DFT results

## amorphous In-Ga oxide (In:Ga = 1:1), O atom (bonded to 1 In and 3 Ga; 3.16 Å from the defect) at an O vacancy (charge 0; the missing O was bonded to 3 In and 1 Ga; nearest metals Ga at 1.6 Å, In at 2.1 Å, In at 2.3 Å, In at 2.6 Å and In at 3.2 Å)
LAK on r²SCAN geometries results
remark: such values missed their lab check; a learned potential made the glass
electric quadrupole coupling constant C_Q of the O-17 nucleus: -1.56 MHz

## amorphous In-Zn oxide (In:Zn = 1:3), O atom (neighbours Zn at 2.05 Å (which has 5 O), In at 2.13 Å (6 O), In at 2.14 Å (6 O), In at 2.28 Å (6 O); 2.55 Å from the defect) at an O vacancy holding one H (charge -1; as H on metal; the missing O was bonded to 1 In and 3 Zn; nearest metals Zn at 1.3 Å, In at 2.0 Å, Zn at 2.1 Å, Zn at 2.3 Å and Zn at 3.1 Å)
LAK on r²SCAN geometries results
remark: such values missed their lab check; a learned potential made the glass; it may ionize in a larger cell; metals trap two of the electrons, and in HSE06 such forms are almost never as stable as charge +1
electric quadrupole coupling constant C_Q of the O-17 nucleus: 2.49 MHz
electric field gradient asymmetry parameter: 0.57

## amorphous In-Ga-Zn-O (In:Ga:Zn = 3:2:1), O atom (bonded to 2 In and 2 Ga; 3.22 Å from the defect) at an O vacancy holding two H (charge 0; as two H on metals; the missing O was bonded to 1 In and 2 Ga; nearest metals Ga at 2.1 Å, In at 2.1 Å, Ga at 2.4 Å, Ga at 3.2 Å and In at 3.7 Å)
HSE06 on r²SCAN geometries results
remark: such values missed their lab check; a learned potential made the glass
electric quadrupole coupling constant C_Q of the O-17 nucleus: 3.65 MHz

## Ga₂O₃ (amorphous), O atom (bonded to 3 Ga; 2.75 Å from the defect) at an O vacancy holding one H (charge +1; as H on metal; the missing O was bonded to 3 Ga; nearest metals Ga at 1.7 Å, Ga at 1.9 Å, Ga at 2.8 Å, Ga at 2.9 Å and Ga at 3.2 Å)
HSE06 on r²SCAN geometries results
remark: such values missed their lab check; a learned potential made the glass
electric quadrupole coupling constant C_Q of the O-17 nucleus: 5.88 MHz

## amorphous ternary oxide containing indium and gallium in a mole ratio of 1 to 2, O atom (bonded to 1 In and 2 Ga at 1.85 to 2.15 Å), quenched sample no. 5, free of defects
LAK on r²SCAN geometries results
remark: such values missed their lab check; a learned potential made the glass
electric quadrupole coupling constant C_Q of the O-17 nucleus: 5.17 MHz

## amorphous In-Ga-Zn-O (In:Ga:Zn = 1:2:1), O atom (bonded to 2 Ga and 1 Zn at 1.84 to 1.99 Å), quenched sample no. 7, free of defects
LAK on r²SCAN geometries results
remark: such values missed their lab check; a learned potential made the glass
electric quadrupole coupling constant C_Q of the O-17 nucleus: 5.26 MHz

## amorphous ternary oxide containing indium and zinc in a mole ratio of 2 to 1, O atom (bonded to 1 In and 3 Zn; to 2 In and 2 Zn without the defect; 3.23 Å from the defect) at interstitial H (charge -1; as H on metal; nearest metals Zn at 1.7 Å, In at 1.9 Å, Zn at 2.8 Å, Zn at 3.0 Å and Zn at 3.4 Å)
r2SCAN results
remark: such values missed their lab check; a learned potential made the glass; usually not the lowest form at this charge; includes a lasting rearrangement of the glass; the sign means little, as η is near 1
electric quadrupole coupling constant C_Q of the O-17 nucleus: 1.96 MHz
electric field gradient asymmetry parameter: 0.92

## InGaZnO₄ (amorphous), O atom (bonded to 1 In, 1 Ga and 2 Zn; 3.50 Å from the defect) at an O vacancy with one H 4.0 Å away (charge -1; as H on metal; the missing O was bonded to 1 In, 1 Ga and 1 Zn; the metals nearest to the vacant site are Ga at 1.4 Å, In at 1.7 Å, Zn at 2.2 Å, Zn at 3.3 Å and In at 3.5 Å)
HSE06 on r²SCAN geometries results
remark: such values missed their lab check; a learned potential made the glass; metals trap two of the electrons, and in HSE06 such forms are almost never as stable as charge +1
electric quadrupole coupling constant C_Q of the O-17 nucleus: 2.40 MHz

## amorphous In-Ga-Zn-O (In:Ga:Zn = 5:1:3), O atom (bonded to 2 In and 1 Ga at 1.85 to 2.20 Å), quenched sample no. 5, free of defects
LAK on r²SCAN geometries results
remark: such values missed their lab check; a learned potential made the glass
electric quadrupole coupling constant C_Q of the O-17 nucleus: 4.04 MHz

## amorphous In-Ga-Zn-O (In:Ga:Zn = 4:1:1), O atom (bonded to 2 In and 2 Zn; 3.53 Å from the defect) at interstitial H (charge +1; as a hydroxyl; nearest metals In at 2.5 Å, Zn at 2.5 Å, In at 2.6 Å, In at 2.8 Å and In at 3.0 Å)
HSE06 on r²SCAN geometries results
remark: such values missed their lab check; a learned potential made the glass
electric quadrupole coupling constant C_Q of the O-17 nucleus: -2.17 MHz

## amorphous Ga-Zn oxide (Ga:Zn = 5:1), O atom (bonded to 2 Ga and 1 Zn; 3.14 Å from the defect) at an O vacancy (charge 0; the missing O was bonded to 3 Ga; nearest metals Ga at 1.6 Å, Ga at 1.6 Å, Ga at 2.9 Å, Zn at 3.7 Å and Ga at 3.7 Å)
r2SCAN results
remark: such values missed their lab check; a learned potential made the glass
electric quadrupole coupling constant C_Q of the O-17 nucleus: 5.89 MHz
electric field gradient asymmetry parameter: 0.19

## amorphous ternary oxide containing gallium and zinc in a mole ratio of 1 to 2, O atom (bonded to 1 Ga and 2 Zn; 3.18 Å from the defect) at an O vacancy with one H 2.1 Å away (charge +1; as H on metal; the missing O was bonded to 3 Ga; the metals nearest to the vacant site are Ga at 1.9 Å, Ga at 2.2 Å, Ga at 2.4 Å, Zn at 2.6 Å and Zn at 2.7 Å)
HSE06 on r²SCAN geometries results
remark: such values missed their lab check; a learned potential made the glass
electric quadrupole coupling constant C_Q of the O-17 nucleus: 4.82 MHz

## amorphous In-Ga-Zn-O (In:Ga:Zn = 5:1:6), O atom (bonded to 2 In and 2 Zn; 1.91 Å from the defect) at interstitial H (charge -1; as a hydroxyl; nearest metals Zn at 2.4 Å, In at 2.4 Å, Zn at 2.4 Å, In at 2.5 Å and Zn at 2.9 Å)
LAK on r²SCAN geometries results
remark: such values missed their lab check; a learned potential made the glass; the structure isn't a minimum in HSE06; it may ionize in a larger cell; metals trap two of the electrons, and in HSE06 such forms are almost never as stable as charge +1
electric quadrupole coupling constant C_Q of the O-17 nucleus: 3.89 MHz

## amorphous In-Ga-Zn-O (In:Ga:Zn = 3:1:2), O atom (bonded to 3 In and 1 Zn; 2.56 Å from the defect) at interstitial H (charge +1; as a hydroxyl; nearest metals Zn at 2.4 Å, In at 2.5 Å, Zn at 2.7 Å, In at 2.8 Å and Ga at 2.8 Å)
LAK on r²SCAN geometries results
remark: such values missed their lab check; a learned potential made the glass
electric quadrupole coupling constant C_Q of the O-17 nucleus: -1.96 MHz

## amorphous In-Ga-Zn-O (In:Ga:Zn = 1:4:1), O atom (bonded to 2 Ga and 1 Zn; to 3 Ga and 1 Zn without the defect; 2.74 Å from the defect) at interstitial H (charge +1; as a hydroxyl; nearest metals Ga at 2.3 Å, Zn at 2.4 Å, Zn at 2.4 Å, Ga at 2.7 Å and Ga at 3.0 Å)
LAK on r²SCAN geometries results
remark: such values missed their lab check; a learned potential made the glass
electric quadrupole coupling constant C_Q of the O-17 nucleus: -4.06 MHz

## amorphous ternary oxide containing indium and zinc in a mole ratio of 1 to 5, O atom (bonded to 2 In and 2 Zn; 3.66 Å from the defect) at interstitial H (charge -1; as a hydroxyl; nearest metals Zn at 2.5 Å, Zn at 2.5 Å, Zn at 2.5 Å, Zn at 2.6 Å and Zn at 3.1 Å)
HSE06 on r²SCAN geometries results
remark: such values missed their lab check; a learned potential made the glass; it may ionize in a larger cell; metals trap two of the electrons, and in HSE06 such forms are almost never as stable as charge +1
electric quadrupole coupling constant C_Q of the O-17 nucleus: 2.66 MHz